Calculated properties

Calculations on Ag₃NbNiO₅ (No. 4) with r²SCAN+U (remark: the magnetic order is undecided) yield a net spin moment of 0.05 μB/atom.

With r²SCAN+U, we obtain for MgMnScO4 (R3m) (remark: the magnetic order is undecided) a net spin moment of 0.00 μB/atom.

Calculations on InLiPo₂ (No. 115) with DFT (r2SCAN) yield a D_calc of 6.21 g cm⁻³, an E_hull (compound itself excluded from the hull) of 11 meV per atom and a cohesive energy per atom of 2.65 eV atom⁻¹.

Calculations on rock-salt BaSe (No. 225) (ISPIN = 1) with DFT (r2SCAN) yield a D_calc of 4.89 g cm⁻³ and a cohesive energy per atom of 4.67 eV atom⁻¹. Measurements on BaSe (B1, Fm-3m) find a density of 5.02 g/cm³. Measurements on BaSe (Fm-3m) find a cohesive energy of 191 kcal/mol (298 K).

With DD-r²SCANH with spin-orbit coupling, we obtain for O₃SrZr (No. 74) a calculated Eg of 6.16 eV.

Calculations on ordered Na₀.₅Li₀.₅LuN₄O₁₂ (No. 1) with hybrid DFT (HSE06) yield a ΔHf of -0.93 eV atom⁻¹.

With r²SCAN+rVV10, we obtain for the (001) face of CMgN₂ (No. 63) (remark: may be polar) a surface energy per unit area of 2.84 J/m^2.

Calculations on the (210) face of Na₂O₃Zn₂ (No. 92) with DFT (r2SCAN) yield a surface energy per unit area of 0.75 J/m^2.